Task: estimate the PBEsol result for the (010) surface of Ta3MoAs3P in Cm (6.7 Å film).
Answer: calculated energy gap 0.00 eV